HSE gives barium diazide (Fddd) a volume of 18 Å³ per atom.